First-principles data

trigonal BaSrAg2As2 in P-3m1, #164, at the lattice parameters of BaSrAg2P2 / DFT (r2SCAN) / avg. NN distance r_NN 2.827 Å / mean As-site bond distance (CN = 3) 2.571 Å
trigonal YScAg2Ge2 in P3m1, #156 / hybrid DFT (HSE06) / lowest zone-centre optic mode frequency (negative when imaginary) 83.98 1/cm